Simulation summary

| crystal | symmetry | system | functional | remark | result |
|---|---|---|---|---|---|
| VP2 | C2/m | r2SCAN-optimized geometry with lattice parameters b < c < a | HSE06 | its Fermi surface is small, so slight doping could change this greatly | resistivity-mean free path product ρλ in the constant-λ approximation (from the orientationally averaged conductivity) 153 ×10⁻¹⁶ Ω m² |
| MoB | I4_1/amd | - | HSE06 | not checked against measurements | a-axis ρ₀λ figure of merit in the constant-mean-free-path approximation 9.32 ×10⁻¹⁶ Ω m²; ρ₀λ product along c (constant mean free path approximation) 14.2 ×10⁻¹⁶ Ω m²; direction-averaged ρ₀λ product (constant mean free path approximation) 10.5 ×10⁻¹⁶ Ω m² |
| Mg3Pt | P6_3cm | DFT-r2SCAN optimised crystal structure | HSE06 | - | a-axis ρ₀λ figure of merit in the constant-mean-free-path approximation 14.1 ×10⁻¹⁶ Ω m²; ρ₀λ product along c (constant mean free path approximation) 13.1 ×10⁻¹⁶ Ω m²; resistivity-mean free path product ρλ in the constant-λ approximation (from the orientationally averaged conductivity) 13.8 ×10⁻¹⁶ Ω m² |